Calculated properties

| Crystal | Space group | Functional | V/N [Å^3/atom] |
|---|---|---|---|
| ScNbGa2 | Pmmm, no. 47 | MACE-MPA-0 (machine-learned potential) | 17.3 |
| HfV2IrO8 | C2/m, no. 12 | DFT (PBE) | 10.9 |
| Pt3S2Se4 | P3m1 | PBE+D3(BJ) | 18.9 |
| CaSe2 | I4/mmm, no. 139 | PBE+D4 | 25.9 |